Computed values

isolated Mo adatom on Co(0001) with 25% Ag in the top layer by RPBE (remark: functionals disagree on its spin; the added element's arrangement is assumed) → distance to the nearest Co atom (at its lowest site) 2.27 Å, height above the clean surface's outermost atom (at its lowest site) 0.92 Å, Bader charge (at its lowest site) 0.36 e, magnitude of its Hirshfeld spin moment (at its lowest site) 0.94 μB